Simulation summary

[r2SCAN] RbCrO3Cl(10-1) (#14), Cl termination above a half layer of O, Cr (out of CrO), Rb (out of RbO), O (out of RbO), O (out of CrO), Cl, a half layer of O and CrO, from the bulk band edges: ionization energy = 8.1 eV
[HSE06] orthorhombic GeS (Pnma), S vacancy (remark: further charges may be stable): transition level above valence band (+2/0) = 0.56 eV, transition level below conduction band (+2/0) = 1.13 eV, transition level above valence band (0/-1) = 1.10 eV, transition level below conduction band (0/-1) = 0.59 eV, transition level above valence band (-1/-2) = 1.20 eV, transition level below conduction band (-1/-2) = 0.49 eV
[r2SCAN with HSE06 band edges] Bi6Ti3TeO18 (#1), V_{Te}, in the growth limit that most favours this defect: formation energy with Fermi level in mid gap = 4.13 eV
[r2SCAN+rVV10] Ba2ZnS3(100) (#62), a half layer of Ba termination above S, from the bulk band edges: ionization energy = 4.7 eV
[r2SCAN with HSE06 band edges] ZnGa2GeN4 (#121), Si_{Ga}, assuming phase equilibrium with the bulk decomposition products: formation energy with Fermi level in mid gap = 0.06 eV
[r2SCAN] hexagonal Fe3Sn(0001), Fe3Sn termination above Fe3Sn: work function = 4.5 eV
[HSE06] α-Al2O3 (R-3c), Cl on O's site next to Zr on Al's site: transition level above valence band (+2/+1) = 5.44 eV, transition level below conduction band (+2/+1) = 2.67 eV, transition level above valence band (+1/0) = 6.62 eV, transition level below conduction band (+1/0) = 1.48 eV
[r2SCAN+U] Nd2CoMnO6(111) (#14), O termination above 3 O, from the bulk band edges (remark: 4f levels left out): electron affinity = 4.3 eV
[r2SCAN+rVV10 with HSE06 band edges] MgZnSe2 (#122), Al_{Mg}: transition level above valence band (+1/0) = 3.02 eV, transition level below conduction band (+1/0) = 0.04 eV
[r2SCAN with HSE06 band edges] Ca2SnO4 (#74), Sb_{Sn} (remark: further charges may be stable): unpaired electrons (charge +1) = 0.00, unpaired electrons (charge 0) = 1
[r2SCAN+rVV10] Sb2F7(101) (#11), F termination above 3 F, from the bulk band edges: electron affinity = 4.0 eV
[r2SCAN] SrRh2F11(110) (#140), RhF4 termination above F: work function = 6.2 eV